GeS₂ (amorphous), reaction S-S + HCl → S-Cl + H-S of one molecule with one S-S bond, at one 2.06 Å bond picked for a low transition state, with the attacked S bonded to 1 S and 1 Ge, and the leaving S to 2 S at an angle of 107° to the bond / transition-state theory on r2SCAN+rVV10 (remark: not checked against measurements; a learned potential made the glass; may be several orders of magnitude too high; the highest of 3 saddles; a higher saddle may lie on the way; no tunnelling or back reaction) / common logarithm of the rate constant in s⁻¹ at T = 25 °C, given a molecule neighboring the bond: -8.6 / base-10 logarithm of the per-bond reaction rate in s⁻¹ under equilibrium with the gas phase (p = 1 bar, T = 25 °C): -13.1
reaction Al(N(CH3)2)3I* → Al(N(CH3)2)2I* + N(CH3)2* on Al/Cu-terminated η2-CuAl(001) (axes b < c < a) / harmonic transition-state theory on r2SCAN+rVV10//rev-vdW-DF2 (remark: the same calculation in rev-vdW-DF2 missed its lab check on barriers; DFT didn't follow the whole path) / log10(kf/s⁻¹) at 200 °C: 3.5 / log10(kf/s⁻¹) at 300 °C: 5.2 / log10(kf/s⁻¹) at 400 °C: 6.4 / 300 °C reverse rate constant per site at unit coverages, log10(k/s⁻¹): 4.0
Zn4SeS3 in P-43m, O on S's site, an ordered alloy / DD-RSH-CAM / only stable charge state: 0.00 e
bare (101̄0) β-Si₃N₄, surface Si atom (bonded to 3 N, and to N of the adsorbate; 0.4 Å above the adsorbate-free surface's top heavy atom) beside intact adsorbed SiMe3(NMe2), 0.76 nm⁻² coverage / r2SCAN+rVV10 (remark: a bond of the surface opens) / min. Si-N bond distance: 1.68 angstrom / largest bond length d(Si–N): 1.70 angstrom / substrate–adsorbate bond distance d(Si–N): 1.87 angstrom
reaction Ti(CH3CH(CH3)O)2* + H* → Ti(CH3CH(CH3)O)* + CH3CH(CH3)OH* on Si/Ti-terminated C54-TiSi2(131) (axes a < b < c) / harmonic transition-state theory on r2SCAN+rVV10//rev-vdW-DF2 (remark: the same calculation in rev-vdW-DF2 missed its lab check on barriers; no saddle was found on the path) / log10 of the forward reaction rate per site in s⁻¹ at unit coverages and 200 °C: -10.5 / log10 of the forward reaction rate per site in s⁻¹ at unit coverages and 300 °C: -6.2 / log10 of the forward reaction rate per site in s⁻¹ at unit coverages and 400 °C: -3.1 / 300 °C reverse rate constant per site at unit coverages, log10(k/s⁻¹): 9.7
dehydrated a-SiO₂ surface carrying free OH groups (1.4 per nm²) alongside strained, exposed Si atoms, Al atom (in C2H6Al; bonded to 2 C, and to 2 O of the surface) of the adsorbed product of the step O-H* + AlMe3 → O-AlMe2* + CH4, 0.69 nm⁻² coverage / r2SCAN on r2SCAN+rVV10 geometries (remark: one small patch, and a learned potential made the glass; the surface is metastable, as it has a lower form; the product may have lower forms) / Q_Bader of Al (ground state): 2.35 e / Q_Bader of Al (final state, incl. core-hole charge): 2.52 e / adsorbate's uptake of Bader electrons in response to core ionisation (overstates the charge transfer): 0.24
[Ir(SO₄)(H₂O)₅]+ in aqueous media, octahedral, singlet, ligand bound by 1 sulfuryl O; ligand, in any protonation state: sulfate / ωB97M-V/SMD//B3LYP-D4 with 12 explicit outer waters / total outer-water charge (IAO): 0.55 e
diffusion of V_Ta along the (101̄1) twin interface in TaN (WC type) / DFT (r2SCAN) (remark: not checked against measurements) / E_segr vs the same defect in bulk TaN (<0 = bound): -1.08 eV